Task: estimate the rev-vdW-DF2 result for the band of the Si-O stretch of OH bonded to Hf and Si (one mode per cell) at the reacting site after the step Hf-O-H* + SiH3(NiPr2) → Hf-O-SiH3* + HNiPr2 (earlier: HfCl4 binds at O-H and loses Cl as HCl, then H2O replaces the grafted group's Cl with OH, releasing HCl (three times)) on SiO2(101) (α-cristobalite, 4.9 single silanols/nm²) (supercell cross-section 1.6 nm²) (remark: not checked against measurements; the product may have lower forms).
Answer: infrared intensity per cell for polarization perpendicular to the surface 83 km/mol